First-principles data

## MgGaIO6 [P312]
r2SCAN+rVV10 results
formation energy from the elements: -1.49 eV atom⁻¹

## ZrTiO2 [P-6], (0001) surface
r2SCAN meta-GGA results
γ_surf: 2.22 J/m2

## PbHfSe3 [Pnma]
r2SCAN+rVV10 results
density ρ: 7.74 g/cm^3
ΔE vs. competing phases: 12 meV per atom
cohesive energy: 4.76 eV atom⁻¹

## sodium hydroxide [Pbcm]
PET-MAD corrected by r2SCAN, by classical dynamics results
remark: an upper limit
log₁₀ of the sodium self-diffusion coefficient (or its upper limit) from molecular dynamics with a DFT-corrected interatomic potential at 600 K with 2% of Na sites vacant: -6.79 cm²/s
log₁₀ σ_Na (ionic, 600 K, 2% of Na sites vacant, value or upper limit): -1.81 log₁₀ of S/cm

## ordered BeTe0.25Se0.75 [R3m]
vdW-DF-cx results
formation energy from the elements: -0.68 eV atom⁻¹

## Ca2BiF [P21/c]
HSE06 hybrid DFT results
calculated minimum direct band gap: 1.82 eV

## GeO2 with the ATS framework at 305 K and 8 bar, 10% CF4/N2 feed, P_des = 0.02 bar
The DFT code (rVV10) results
delta loading: 0.665 mmol/g
percentage released: 54.4 %

## orthorhombic lanthanum dititanate [Cmc21]
r2SCAN meta-GGA results
density ρ: 5.78 g/cm^3
ΔE vs. competing phases: 6 meV per atom
cohesive energy: 7.01 eV atom⁻¹
experimental value: La2Ti2O7 (P21): density 5.6 g/cm³